Calculated properties

DFT (r2SCAN) run on ordered Mg0.5Cd0.5B2 (Pmmm) finished: density of electronic states g(E) within roughly 0.4 eV on either side of the Fermi level = 0.194 states/eV per atom, energy relative to the composition-weighted average of MgB2 and CdB2 in their P6/mmm forms = 13.67 meV per atom